DFT results

r²SCAN predicts that Al diffusing along the (10-13)[1-210] STGB of hcp Ru (remark: this method missed its lab check) has an energy of substitutional Al relative to the lowest-energy Al configuration there of 0.00 eV and an energy difference between the substitutional Al–vacancy pair on Ru sites and the most stable state of Al there of 1.86 eV.

RPBE gives Al diffusion along the Σ9 (221)[1-10] symmetric tilt grain boundary in fcc Rh (remark: the same calculation in r2SCAN missed its lab check) an energy of substitutional Al relative to the lowest-energy Al configuration there of 0.00 eV, an energy difference between the substitutional Al–vacancy pair on Rh sites and the most stable state of Al there of 1.16 eV and a relative energy of the Al interstitial or interstitialcy, referenced to the most stable Al state there of 0.85 eV.